Computed values

Q: What does PBEsol on HSE06 geometries give for N on O's site in rutile SnO2 [P42/mnm] (charge +3, spin 1, about C1 symmetry, nucleus: Sn with 5 O at 1.97 to 2.07 Å, 2.56 Å from the atom with the most spin) (remark: this charge is never the stable one; the isotropic part lacks core polarization)?
A: The a_iso(¹¹⁹Sn) is 7.16 MHz and the axial hyperfine parameter b(¹¹⁹Sn) in A∥ = a + 2b is -7.04 MHz.